Calculated properties

Q: What does r2SCAN+rVV10 give for hexagonal BN (0001) on rhombohedral ZnTiO3 (0001), coincidence cell 3?
A: The work per unit area to separate the interface into two free surfaces is 0.533 J m⁻², the shortest interatomic distance across the interface is 2.21 Å and the interface dipole is -0.791 eV.

Q: What does r2SCAN+rVV10 give for cubic HfRu (111) on fcc Cu (111)?
A: The work per unit area to separate the interface into two free surfaces is 3.66 J m⁻², the shortest interatomic distance across the interface is 2.38 Å and the ΔΦ (HfRu relative to Cu) is -0.752 eV.

Q: What does r2SCAN+rVV10 give for rhombohedral NdAlO3 (11-20) on orthorhombic BaNb2O6 (010)?
A: The work per unit area to separate the interface into two free surfaces is 1.76 J m⁻², the shortest interatomic distance across the interface is 1.81 Å and the interface dipole is 0.293 eV.

Task: estimate the r2SCAN+rVV10 result for P63/mmc WS2(0001) on R3m InSe(0001).
Answer: work per unit area to separate the interface into two free surfaces 0.262 J m⁻², shortest interatomic distance across the interface 3.40 Å and interface dipole -0.0307 eV

Q: What does r2SCAN+rVV10 give for P-3c1 Mg4Nb2O9(0001) on P63/mmc SrCuAs(0001)?
A: The work per unit area to separate the interface into two free surfaces is 1.84 J m⁻² and the shortest interatomic distance across the interface is 2.43 Å.

Task: estimate the r2SCAN+rVV10 result for a Zn (0001)/SiO2 (110) (rutile structure) stack (remark: this method failed a lab check: a work of adhesion's change between two substrates).
Answer: reversible work per unit area to separate the interface into two free surfaces 0.460 J m⁻², adhesion energy Wad (capped at twice the metal's surface energy) 0.455 J m⁻² and contact angle θ 102 degrees

Task: estimate the r2SCAN+rVV10 result for P-6m2 MoP(0001) on Fm-3m BaO(100) (remark: this method failed a lab check: work of separation).
Answer: work per unit area to separate the interface into two free surfaces 1.45 J m⁻²

Q: What does r2SCAN+rVV10 give for monoclinic InTaO4 (010) on orthorhombic Sr2Ge (100)?
A: The work per unit area to separate the interface into two free surfaces is 1.61 J m⁻², the shortest interatomic distance across the interface is 2.37 Å and the interface dipole is 1.69 eV.

Q: What does r2SCAN+rVV10 give for hexagonal Zr (10-11) on rhombohedral RbTbS2 (10-14) (remark: this method failed a lab check: work of separation)?
A: The work per unit area to separate the interface into two free surfaces is 1.24 J m⁻².

Task: estimate the r2SCAN+rVV10 result for c-BN (110) on monoclinic HfZrO4 (102) [ferroelectric hafnia (210)], coincidence cell 3.
Answer: work per unit area to separate the interface into two free surfaces 1.28 J m⁻², shortest interatomic distance across the interface 1.50 Å and interface dipole 2.31 eV

Q: What does r2SCAN+rVV10 give for trigonal CaCd2Sb2 (0001) on cubic BaO (100)?
A: The work per unit area to separate the interface into two free surfaces is 0.837 J m⁻², the shortest interatomic distance across the interface is 2.33 Å and the interface dipole is 2.31 eV.

Task: estimate the r2SCAN+rVV10 result for rhombohedral LiPb (10-11) on tetragonal FePt (001).
Answer: work per unit area to separate the interface into two free surfaces 2.40 J m⁻², shortest interatomic distance across the interface 2.47 Å and ΔΦ (LiPb relative to FePt) -2.40 eV

Q: What does r2SCAN+rVV10 give for trigonal La2O3 (0001) on tetragonal CuInS2 (101)?
A: The work per unit area to separate the interface into two free surfaces is 0.746 J m⁻², the shortest interatomic distance across the interface is 2.07 Å and the interface dipole is -1.04 eV.

Task: estimate the r2SCAN+rVV10 result for cubic Rb2Te (110) on cubic BaSnO3 (110).
Answer: work per unit area to separate the interface into two free surfaces 0.897 J m⁻², shortest interatomic distance across the interface 2.78 Å and interface dipole -1.39 eV

Task: estimate the r2SCAN+rVV10 result for rhombohedral CaSnF6 (01-12) on rhombohedral CaPtF6 (01-12).
Answer: work per unit area to separate the interface into two free surfaces 0.969 J m⁻², shortest interatomic distance across the interface 2.24 Å and interface dipole 0.0176 eV

Task: estimate the r2SCAN+rVV10 result for hexagonal CdSe (10-10) on tetragonal Ba2ZnN2 (001), coincidence cell 2.
Answer: work per unit area to separate the interface into two free surfaces 0.982 J m⁻², shortest interatomic distance across the interface 2.14 Å and interface dipole 2.62 eV

Q: What does r2SCAN+rVV10 give for trigonal La2O2S (0001) on cubic K2SiF6 (111)?
A: The work per unit area to separate the interface into two free surfaces is 0.309 J m⁻², the shortest interatomic distance across the interface is 2.66 Å and the interface dipole is 0.922 eV.

Q: What does r2SCAN+rVV10 give for hexagonal Mg (10-11) on B2 TiTc (100), coincidence cell 3?
A: The work per unit area to separate the interface into two free surfaces is 3.34 J m⁻², the shortest interatomic distance across the interface is 2.77 Å and the ΔΦ (Mg relative to TiTc) is -0.385 eV.

Q: What does r2SCAN+rVV10 give for bcc Na (110) on hexagonal Nb3Te4 (10-10)?
A: The work per unit area to separate the interface into two free surfaces is 0.938 J m⁻², the shortest interatomic distance across the interface is 3.07 Å and the ΔΦ (Na relative to Nb3Te4) is -1.88 eV.

Task: estimate the r2SCAN+rVV10 result for hexagonal ZnO (11-20) on tetragonal AlInP2 (112) [zincblende (110)].
Answer: work per unit area to separate the interface into two free surfaces 1.20 J m⁻², shortest interatomic distance across the interface 1.68 Å and interface dipole 0.0161 eV

Task: estimate the r2SCAN+rVV10 result for body-centered tetragonal In (101) on cubic SrTl (111).
Answer: work per unit area to separate the interface into two free surfaces 1.26 J m⁻², shortest interatomic distance across the interface 3.06 Å and ΔΦ (In relative to SrTl) 0.407 eV

Task: estimate the r2SCAN+rVV10 result for Fm-3m SrF2(110) on I-42d CuGaSe2(101), fit 2.
Answer: work per unit area to separate the interface into two free surfaces 0.443 J m⁻², shortest interatomic distance across the interface 1.87 Å and interface dipole -1.57 eV

Task: estimate the r2SCAN+rVV10 result for rhombohedral RbLuS2 (0001) on InSe (0001) (P6_3/mmc).
Answer: work per unit area to separate the interface into two free surfaces 0.240 J m⁻², shortest interatomic distance across the interface 3.74 Å and interface dipole -2.33 eV

Task: estimate the r2SCAN+rVV10 result for orthorhombic GeS (100) on monoclinic Ba3As14 (001).
Answer: work per unit area to separate the interface into two free surfaces 0.204 J m⁻², shortest interatomic distance across the interface 3.38 Å and interface dipole 0.234 eV

Task: estimate the r2SCAN+rVV10 result for hexagonal NdGa2 (0001) on tetragonal Ag4SiO4 (101) (remark: this method failed a lab check: work of separation).
Answer: work per unit area to separate the interface into two free surfaces 4.42 J m⁻²

Q: What does r2SCAN+rVV10 give for bcc Na (100) on fcc Pt (100)?
A: The work per unit area to separate the interface into two free surfaces is 2.33 J m⁻², the shortest interatomic distance across the interface is 2.77 Å and the ΔΦ (Na relative to Pt) is -3.17 eV.

Task: estimate the r2SCAN+rVV10 result for I41/amd Sn(100) on Fdd2 Y3Ge5(011), fit 2.
Answer: work per unit area to separate the interface into two free surfaces 1.19 J m⁻², shortest interatomic distance across the interface 2.95 Å and ΔΦ (Sn relative to Y3Ge5) 1.20 eV

Task: estimate the r2SCAN+rVV10 result for P42/mnm GeO2(110) on P42/nmc ZrO2(100), fit 2.
Answer: work per unit area to separate the interface into two free surfaces 1.46 J m⁻², shortest interatomic distance across the interface 1.79 Å and interface dipole 2.49 eV

Q: What does r2SCAN+rVV10 give for monoclinic Y2SiO5 (11-1) on tetragonal SrS2 (100)?
A: The work per unit area to separate the interface into two free surfaces is 1.12 J m⁻², the shortest interatomic distance across the interface is 2.39 Å and the interface dipole is -1.01 eV.

Task: estimate the r2SCAN+rVV10 result for tetragonal Ta5Ge3 (110) on c-BN (110) (remark: this method failed a lab check: work of separation).
Answer: work per unit area to separate the interface into two free surfaces 2.39 J m⁻²

Task: estimate the r2SCAN+rVV10 result for pyrite-type PdAs2 (100) on cubic CrN (100) (remark: this method failed a lab check: work of separation).
Answer: work per unit area to separate the interface into two free surfaces 1.33 J m⁻²

Q: What does r2SCAN+rVV10 give for an Au (111)/La2SiO5 (100) (X1 oxyorthosilicate type) stack (remark: this method failed a lab check: a work of adhesion's change between two substrates)?
A: The reversible work per unit area to separate the interface into two free surfaces is 0.790 J m⁻², the adhesion energy Wad (capped at twice the metal's surface energy) is 0.794 J m⁻² and the contact angle θ is 111 degrees.